First-principles data

[B3LYP-D4/C-PCM] first transition state encountered when aqueous F⁻ breaks the Ge-Sn bond of GeH2(OH)-SnH3 (a cluster representing GeSn), 3 further explicit waters, etchant at 1 mol/L, direct path with no adduct; at this point: Ge-F forms, Ge-O forms and Ge-Sn breaks: r(Ge–Sn_leaving) = 3.092 Å, imaginary frequency magnitude = 71 cm^-1, germanium–fluorine separation along the forming bond = 1.815 Å, attack angle relative to the bond to the leaving group = 82 °